Calculated properties

- gamma-Ti3O5: DFT (r2SCAN) shortest bond length from Ti to its first coordination sphere 1.884 angstrom, maximum first-shell bond length around titanium 2.166 angstrom
- SnGe4Se5 [C2/m], +1% uniaxial strain along [100]: MACE-MPA-0 (machine-learned potential) energy difference ΔE with respect to the unstrained lattice 0.322 meV per atom, uniaxial normal stress (compression negative) 0.444 GPa
- LaZnP [P6_3/mmc, no. 194]: PET-OMAD-S (machine-learned potential) enthalpy of formation -0.90 eV atom⁻¹
- C13H10N4S5 [C2]: r²SCAN+D3(BJ) hole effective mass (harmonic mean over directions) 3.693 m_0
- PtGe3SSe3 [Cm, no. 8]: DFT (PBEsol) average of the 6 shortest interatomic distances from the Pt site 2.580 angstrom
- Mg2LuSbO6 [C2/m]: HSE06+BSE reflectance at 589 nm 10.73 %, 589 nm refractive index 1.975
- UFeS3 [Cmcm]: BEEF-vdW net magnetization 0.40 Bohr magnetons per atom
- MgZr3C2 [P6_3/mmc, no. 194]: SOGGA enthalpy of formation -0.66 eV atom⁻¹
- IrCo2Cu2Al [Imm2]: v2-sregTM net magnetization 0.55 Bohr magnetons per atom
- Ba4Se3 [C2/m, no. 12], constrained to the Sr4Se3 lattice: optB86b-vdW DOS near EF (about ±0.2 eV) 0.623 states/eV per atom
- Sr2AgTl [P2_1/m, no. 11]: PET-OMat-S (machine-learned potential) (remark: doubtful: it relaxed to a cell whose proportions differ from the given one's by over 8%; without LO-TO splitting) highest Γ-point phonon frequency 108 cm-1
- Ga4N2AsSb [Pmm2]: DFT (r2SCAN) (remark: without LO-TO splitting) highest Γ-point phonon frequency 624 cm-1